At the r2SCAN with HSE06 band edges level, F<sub>O</sub> in Ca<sub>3</sub>Al<sub>2</sub>O<sub>6</sub> (tricalcium aluminate) [I4/mmm, no. 139] (Wyckoff position 8g (0, 0.5, 0.08)) shows an emission width at 300 K (hole capture at charge 0) of 0.78 eV.
According to r2SCAN with HSE06 band edges, Mg<sub>Sc</sub> in zircon-type scandium arsenate [I4<sub>1</sub>/amd, no. 141] has an emission width at 300 K (electron capture at charge 0) of 0.75 eV.
According to r2SCAN with HSE06 band edges, Si<sub>Ga</sub> in GaAlF<sub>6</sub> [R-3, no. 148] (remark: further charges may be stable) has an emission width at 300 K (hole capture at charge 0) of 0.98 eV.
At the r2SCAN with HSE06 band edges level, O<sub>P</sub> in AlGeP [P3m1, no. 156] (Wyckoff position 1c at (2/3, 1/3, 0.41)) shows an emission width at 300 K (electron capture at charge 0) of 0.33 eV.
At the r2SCAN+rVV10 with HSE06 band edges level, interstitial Y in Y2TeSe2 [Immm] (remark: further charges may be stable) shows an emission width at 300 K (hole capture at charge +2) of 0.27 eV.
At the r2SCAN+rVV10 with HSE06 band edges level, Sb<sub>Te</sub> in In<sub>2</sub>MoO<sub>4</sub>(TeO<sub>3</sub>)<sub>2</sub> [P2<sub>1</sub>/c, no. 14] (reduced coordinates (0.19, 0.19, 0.47), position 4e) shows an emission width at 300 K (electron capture at charge 0) of 0.62 eV.
At the r2SCAN with HSE06 band edges level, O<sub>S</sub> in Y<sub>2</sub>OS<sub>2</sub> [P2<sub>1</sub>/c, no. 14] (reduced coordinates (0.18, 0.63, 0.58), position 4e) shows an emission width at 300 K (electron capture at charge +1) of 0.47 eV.
According to r2SCAN with HSE06 band edges, Vac<sub>B</sub> in MgB<sub>9</sub>N [R-3m, no. 166] (Wyckoff position 18h (0.11, 0.89, 0.54)) has an emission width at 300 K (hole capture at charge -2) of 0.47 eV.